PBEsol run on B1 ZrN, neutral Zr vacancy (V(Zr)), supercell of 32 atoms, under zirconium-rich conditions (remark: doubtful) finished: formation energy = 3.64 eV
PBE run on Ni2GeSi [P21/m], neutral Ni-on-Ge antisite, 32-atom cell, from the pure elements finished: formation energy = 1.13 eV
PBE+D3(BJ) run on rhombohedral ordered Cd0.5Zn0.5S [R3m], neutral Cd vacancy (V(Cd)) (site 2 of 2), 32-atom supercell, referenced to the pure elements (remark: doubtful: it includes the strain energy of another functional's geometry) finished: formation energy = 3.36 eV
r2SCAN run on orthorhombic Al2Ti [Cmcm], neutral Al vacancy (V(Al)) (next to 8 Al and 4 Ti), supercell of 36 atoms, under titanium-rich conditions (remark: doubtful: it includes the strain energy of another functional's geometry) finished: formation energy = 1.79 eV
PBE+D3 run on wurtzite BP, neutral B-on-P antisite (B(P)), supercell of 36 atoms, under phosphorus-rich conditions (remark: doubtful: it includes the strain energy of another functional's geometry) finished: formation energy = 4.30 eV
MACE-MPA-0 (machine-learned potential) run on Sn3Ge3Si4 [Cm], neutral Sn vacancy (next to 3 Ge and 1 Si), 30-atom cell, from the pure elements finished: formation energy = 1.30 eV
vdW-DF-cx run on orthorhombic ordered W0.75Mo0.25S2 [Imm2], neutral W vacancy (V(W)) (site 1 of 2), 24-atom supercell, referenced to the pure elements (remark: doubtful: it includes the strain energy of another functional's geometry) finished: formation energy = 6.04 eV
SCAN run on CoNiCu [I4mm], neutral Ni-on-Co antisite, 27-atom cell, from the pure elements (remark: doubtful: it includes the strain energy of another functional's geometry) finished: formation energy = 0.00 eV
PET-OMAD-S (machine-learned potential) run on trigonal WTaSSe3 [P3m1], neutral Ta vacancy (V(Ta)), 24-atom supercell, referenced to the pure elements (remark: doubtful: it includes the strain energy of another functional's geometry) finished: formation energy = 4.18 eV
LDA run on trigonal Bi6TeSe5 [P3m1], neutral Se vacancy (V(Se)) (site 5 of 5), 36-atom supercell, referenced to the pure elements (remark: doubtful: it includes the strain energy of another functional's geometry) finished: formation energy = 1.77 eV
SevenNet-0 (machine-learned potential) run on Zr2S2SeTe [P3m1], neutral S-on-Te antisite, 24-atom cell, from the pure elements (remark: doubtful: it includes the strain energy of another functional's geometry) finished: formation energy = -0.87 eV
PBE run on orthorhombic ordered Zr0.5Ti0.5Si [Pmc21], neutral Zr vacancy (V(Zr)), 32-atom supercell, referenced to the pure elements finished: formation energy = 3.54 eV
PBEsol run on Pt2Ni2SiGe3 [Pm], neutral Ge-on-Ni antisite (next to 4 Ge, 4 Pt and 2 Si), 32-atom cell, from the pure elements finished: formation energy = 2.36 eV
vdW-DF-cx run on rhombohedral AlBi2ScO6 [R3], neutral Al vacancy (V(Al)), 40-atom supercell, referenced to the pure elements (remark: doubtful: it includes the strain energy of another functional's geometry) finished: formation energy = 11.03 eV
r2SCAN+SOC run on orthorhombic NbTiSi4 [Amm2], neutral Nb-on-Ti antisite (Nb(Ti)), 30-atom supercell, referenced to the pure elements (remark: doubtful: it includes the strain energy of another functional's geometry) finished: formation energy = 0.56 eV
PBEsol run on monoclinic ordered Hf0.2Ti0.8N [C2/m], neutral N vacancy (V(N)) (next to 2 Hf and 4 Ti), 30-atom supercell, referenced to the pure elements finished: formation energy = 3.16 eV
r2SCAN+rVV10 run on Pb2HfTiO6 [P4mm], neutral O interstitial, 30-atom cell, from the pure elements finished: formation energy = 1.18 eV
PBEsol run on TiPtSi [Pnma], neutral Ti-on-Pt antisite, 24-atom cell, from the pure elements (remark: doubtful: it includes the strain energy of another functional's geometry) finished: formation energy = 1.24 eV
PET-OMAD-S (machine-learned potential) run on MnP-type WP, neutral H at an interstitial site (H(i)), supercell of 32 atoms, under phosphorus-rich conditions finished: formation energy = 0.82 eV
PET-OMat-S (machine-learned potential) run on ZrTiN2 [P4/mmm], neutral Zr vacancy, 32-atom cell, from the pure elements finished: formation energy = 3.54 eV
PET-OMat-S (machine-learned potential) run on trigonal Si6CGe5 [P3m1], neutral C interstitial (C(i)), 36-atom supercell, referenced to the pure elements finished: formation energy = 3.72 eV
PBEsol run on half-Heusler SnPtTi [F-43m], neutral Pt-on-Sn antisite (Pt(Sn)), 24-atom supercell, referenced to the pure elements finished: formation energy = 2.51 eV
WC run on SnSiO4 [Cmmm], neutral O vacancy (4-fold site), 24-atom cell, from the pure elements (remark: doubtful: it includes the strain energy of another functional's geometry) finished: formation energy = 3.29 eV
PET-OMat-S (machine-learned potential) run on SnGe3Si2N8 [Pm], neutral N vacancy (site 5 of 8), 28-atom cell, from the pure elements finished: formation energy = 4.67 eV